First-principles data

## wurtzite AlN(0001) sandwiched between short-circuited Ru(0001) electrodes, 8 cation planes thick, hcp Ru strained to fit the film, abrupt single-domain model, at the interface that the polarization points away from
r²SCAN+rVV10 results
remark: not checked against measurements
areal density of contacts from the film's N to the electrode's Ru: 16.0 per nm²
shortest length of contacts from the film's N to the electrode's Ru: 2.16 Å
mean length of contacts from the film's N to the electrode's Ru: 2.30 Å
areal density of contacts from the film's Al to the electrode's Ru: 20.0 per nm²
shortest length of contacts from the film's Al to the electrode's Ru: 2.76 Å
mean length of contacts from the film's Al to the electrode's Ru: 2.96 Å